Simulation summary

* the intrinsic stacking fault on (111) in a random zinc-blende Al0.75In0.25As alloy, without segregation: r2SCAN expansion normal to the fault 0.024 Å
* GaN [P63mc], inversion domain boundary of the type IDB* on (10-10), with 2×10²⁰ free electrons per cm³: r2SCAN expansion normal to the fault 0.045 Å
* (111) ISF in fcc Cu₀.₇₅Ni₀.₂₅ solid solution with random site occupancy, without segregation: r2SCAN (remark: rough) expansion normal to the fault 0.01 Å
* Zn [P63/mmc], inclusion of four cubically stacked layers on (0001), both faces together: r2SCAN (remark: rough) expansion normal to the fault 0.06 Å
* ZnO [P63mc], I1 stacking fault on (0001), under 2% compressive biaxial strain in the plane: r2SCAN expansion normal to the fault 0.007 Å, step in an electron's potential energy across the fault (going towards the cation face) -0.055 eV
* AlN [F4̄3m], (111) nanotwin three interplanar spacings thick, both faces together: r2SCAN expansion normal to the fault -0.044 Å, step in an electron's potential energy across the fault (going towards the cation face) 0.498 eV
* Ti [P63/mmc], I3 (T2) stacking fault on (0001): r2SCAN (remark: rough) expansion normal to the fault 0.09 Å
* Cd [P6₃/mmc], growth-type intrinsic stacking fault (I1) on (0001): r2SCAN (remark: rough) expansion normal to the fault 0.06 Å
* RuTi [Pm-3m], antiphase boundary on (110), with a shift of 1/2[1-11]: r2SCAN (remark: rough) expansion normal to the fault 0.12 Å
* AlNi [Pm3̄m], (112) antiphase boundary, with a shift of 1/2[11-1]: r2SCAN (remark: rough) expansion normal to the fault 0.14 Å
* body-centered cubic W₀.₇₅Mo₀.₂₅ random alloy midway through 1/2[11̄1] slip on the (110) plane, without segregation: r2SCAN (remark: rough) expansion normal to the fault 0.20 Å
* Hf [P6₃/mmc], (0001) I2 intrinsic stacking fault, under 2% tensile biaxial strain in the plane: r2SCAN (remark: rough) expansion normal to the fault 0.12 Å
* Pt [Fm-3m], coherent twin boundary on (111), under 2% compressive biaxial strain in the plane: r2SCAN (remark: rough) expansion normal to the fault 0.04 Å
* I2 stacking fault on (0001) in a random wurtzite Ga0.5In0.5N alloy, without segregation: r2SCAN expansion normal to the fault 0.026 Å
* SiC [P6₃mc], SSSF (4,2) on (0001), 6H polytype, Zhdanov numbers counted towards the Si face, with 2×10²⁰ free holes per cm³: r2SCAN expansion normal to the fault 0.00 Å
* Mg [P63/mmc], I2 stacking fault on (0001): r2SCAN (remark: rough) expansion normal to the fault 0.03 Å